DFT results

crystal	symmetry	method	result
Cs₃BaPb₂Cl₉	P3̄m1, no. 164	r²SCAN+rVV10	Vzz(Ba) -8.57 ×10²¹ V/m²; EFG asymmetry parameter η at the Ba site 0.00; Ba quadrupolar coupling magnitude 48.9 MHz; highest pure quadrupole resonance frequency of barium 24.4 MHz; Vzz(Pb) 0.65 ×10²¹ V/m²; EFG asymmetry parameter η at the Pb site 0.00
Sc₂HfNi₉	P6₃/mmc, no. 194	DFT (r2SCAN)	Vzz(Sc) 0.17 ×10²¹ V/m²; EFG asymmetry parameter η at the Sc site 0.00; Sc quadrupolar coupling magnitude 0.911 MHz; highest pure quadrupole resonance frequency of scandium 0.195 MHz; Vzz(Hf) 20.0 ×10²¹ V/m²; EFG asymmetry parameter η at the Hf site 0.00
CuSnAsSe₃	P2₁/m, no. 11	DFT (r2SCAN)	Vzz(As) -6.75 ×10²¹ V/m²; EFG asymmetry parameter η at the As site 0.09; As quadrupolar coupling magnitude 50.8 MHz; highest pure quadrupole resonance frequency of arsenic 25.4 MHz
CaSn₂Te₄	Cmcm, no. 63	r²SCAN+rVV10	Vzz(Ca) 2.20 ×10²¹ V/m²; EFG asymmetry parameter η at the Ca site 0.21; Ca quadrupolar coupling magnitude 2.17 MHz; highest pure quadrupole resonance frequency of calcium 0.463 MHz; Vzz(Sn) -11.7 ×10²¹ V/m²; EFG asymmetry parameter η at the Sn site 0.06
CaLaMgNbO₆	Cm, no. 8	DFT (r2SCAN)	Vzz(Ca) -2.39 ×10²¹ V/m²; EFG asymmetry parameter η at the Ca site 0.44; Ca quadrupolar coupling magnitude 2.36 MHz; highest pure quadrupole resonance frequency of calcium 0.495 MHz; Vzz(La) -14.2 ×10²¹ V/m²; EFG asymmetry parameter η at the La site 0.61
Ca₃Au₃Zn₂	Cmcm, no. 63	DFT (r2SCAN)	Vzz(Zn) 3.11 ×10²¹ V/m²; EFG asymmetry parameter η at the Zn site 0.03; Zn quadrupolar coupling magnitude 9.18 MHz; highest pure quadrupole resonance frequency of zinc 2.75 MHz
BaMn₂F₆	P3̄1m, no. 162	r²SCAN+U	Vzz(Ba) -3.84 ×10²¹ V/m²; EFG asymmetry parameter η at the Ba site 0.00; Ba quadrupolar coupling magnitude 21.9 MHz; highest pure quadrupole resonance frequency of barium 11.0 MHz; Vzz(Mn) 0.90 ×10²¹ V/m²; EFG asymmetry parameter η at the Mn site 0.00